{"compound": "WNbCN", "space_group": "Pm", "method": "GGA-PBEsol", "ΔH_f [eV atom⁻¹]": -0.41}
{"compound": "MgS3", "space_group": "P-421m", "method": "WC", "reciprocal of the direction-averaged inverse hole effective mass [m₀]": 0.619, "elastic constant C11 [GPa]": 102.9, "elastic constant C12 [GPa]": 62.74, "elastic constant C13 [GPa]": -0.27, "elastic constant C33 [GPa]": 20.75}